First-principles data

Formula, Symmetry, Case, Theory, Remark, Result
AlAsGaIn2N3, Cm, -, HSE, doubtful: the cell and its end members may not have kept one structure, energy of mixing from In2Ga2N3As and In2Al2N3As in the Cm structure 2.206 meV/atom
B2CLuNi2, I4/mmm, under uniaxial strain of +1% in the [001] direction, r²SCAN, -, "resistivity times mean free path, ρλ (along c) 9.341 10⁻¹⁶ Ω m²; energy relative to the unstrained cell 0.844 meV/atom; uniaxial stress, positive in tension 2.851 GPa"
GaO3Sc, P63/mmc, -, CHGNet 0.3.0 (machine-learned potential), -, volume 11.4 Å³ per atom
As2AuBaNb, I-4m2, -, MACE-MPA-0 (machine-learned potential), without LO-TO splitting, highest zone-center phonon frequency 166 cm⁻¹
IrNaS2, R-3m, -, GGA-PBEsol, without LO-TO splitting, highest zone-center phonon frequency 343 cm⁻¹
Lu6Pb3O2, I4/mmm, -, MACE-MPA-0 (machine-learned potential), -, formation energy -1.38 eV per atom
BeCd2Te5Zn2, Imm2, -, PET-MAD-S 1.6 (machine-learned potential), -, volume 29.7 Å³ per atom
Al3AuSc2, R-3m, -, GGA-PBEsol, -, lowest optical phonon at the zone centre (negative if imaginary) 98.29 cm⁻¹; resistivity from phonons at 300 K (in the basal plane) 24.19 μΩ cm; resistivity from phonons at 300 K (along c) 15.81 μΩ cm; electron-phonon coupling constant λ 0.367; electrons' mean free path at 300 K 5.384 nm
Cd5Se2Te4Zn, Cm, -, Stillinger-Weber (force field), -, elastic Debye temperature 212.1 K
Bi2CaO6Sn, R3, -, GGA-PBEsol, -, formation energy -1.78 eV per atom
1T-PdSe2, P-3m1, -, rVV10, -, lowest optical phonon at the zone centre (negative if imaginary) 107.5 cm⁻¹
Cs2PoBrCl5, I4mm, +1% biaxial strain in the (100) plane, GGA-PBEsol, -, "energy relative to the unstrained cell 0.419 meV/atom; mean in-plane stress, positive in tension 0.198 GPa"
Ca2PdO4, Cmmm, -, DFT-LDA, -, shear modulus (Hill average) 58.65 GPa; Young's modulus (Hill average) 150.2 GPa; Poisson's ratio (Hill average) 0.280; longitudinal speed of sound in a polycrystal 6.632 km/s; transverse speed of sound in a polycrystal 3.663 km/s
L12 Ni3Pt, Pm-3m, -2% isotropic strain within the (110) plane, DFT-LDA, -, density of states within about 0.2 eV of the Fermi level 1.795 states/eV per atom; mean Fermi velocity 2.347 10⁵ m/s; spin polarisation near the Fermi level -39.65 %; largest spin moment on one atom 0.488 μB
HfSiO4, I41/amd, "+2% biaxial strain in the (110) plane, other dimensions held", r2SCAN0, -, "calculated smallest direct gap 8.633 eV; energy relative to the unstrained cell 15.09 meV/atom; mean in-plane stress, positive in tension 10.91 GPa"
L21 Cu2MnSb, -, -, r²SCAN, -, volume 15.5 Å³ per atom
GeMg2O6Sn, R3, -, DFT-LDA, -, calculated smallest direct gap 3.377 eV
V6RhNi, Pm-3, -, HSE, -, lowest optical phonon at the zone centre (negative if imaginary) 151.5 cm⁻¹
Ag3NPd, Pm-3m, -, r²SCAN, -, "density of states within about 0.2 eV of the Fermi level 0.108 states/eV per atom; Drude plasma energy (mean over directions) 1.867 eV; resistivity times mean free path, ρλ (mean over directions) 65.13 10⁻¹⁶ Ω m²"
Ag2GePtSr, I4mm, -, PET-OMat-S (machine-learned potential), -, bulk modulus 68 GPa
Cd3O5Sr2, Cmmm, -, PBEsol+U, -, density of states within about 0.2 eV of the Fermi level 0.126 states/eV per atom
ordered Sn0.5Ge0.25Si0.25, C2, -, GGA-PBEsol, -, transverse speed of sound in a polycrystal 2.612 km/s; elastic Debye temperature 286.1 K
C4CaY, Cmmm, "+3% uniaxial deformation along [001], cell otherwise fixed", r²SCAN, -, calculated band gap 0.00 eV
In2Nb5V, I4/mmm, -, r²SCAN, -, volume 18.3 Å³ per atom